Computed values

| compound | space group | system | functional | bulk modulus B0 [GPa] |
|---|---|---|---|---|
| Ge4W3Y2 | No. 62 | - | r2SCAN | 156 |
| GaO3Sc | No. 148 | - | r2SCAN | 209 |
| C16CrLu7Nb8 | No. 2 | - | r2SCAN | 217 |
| Cu2HgS3SeSi | No. 31 | - | r2SCAN+rVV10 | 80 |
| Ba4Ir2O9 | No. 164 | - | r2SCAN | 93 |
| B6Ni12Sc | No. 36 | - | r2SCAN | 203 |
| AlGe3Ni4 | No. 8 | - | r2SCAN | 155 |
| As16Cd4In7NiSn4 | No. 82 | - | r2SCAN+rVV10 | 60 |
| MgMnO6Zr2 | No. 146 | - | r2SCAN+U | 155 |
| AgAlHg2Se4 | No. 121 | - | r2SCAN | 54 |
| CuPtO2 | Pmna | - | r2SCAN | 183 |
| Ni3Zn22 | No. 12 | - | r2SCAN | 109 |
| Ti2VC3 | Immm | - | r2SCAN | 282 |
| BrCl3Pb2 | No. 12 | - | r2SCAN+rVV10 | 10 |
| Ba4O12Ru3Ti | No. 166 | - | r2SCAN | 133 |
| LiMnO6Si2 | No. 2 | - | r2SCAN+U | 100 |
| Cs2GeSe3 | No. 12 | - | r2SCAN+rVV10 | 15 |
| Al12CoY4 | No. 229 | NSP calculation | r2SCAN | 89 |
| L12 Cu3Pt | - | - | r2SCAN | 190 |
| Au2Bi4Ra | No. 136 | - | r2SCAN+rVV10 | 58 |
| L-antimony(III) oxide fluoride | - | - | r2SCAN+rVV10 | 34 |
| NPbZr3 | No. 63 | - | r2SCAN | 127 |
| famatinite Cu3SbS4 | I-42m | - | r2SCAN | 77 |
| CsI5Pb2 | No. 140 | - | r2SCAN+rVV10 | 16 |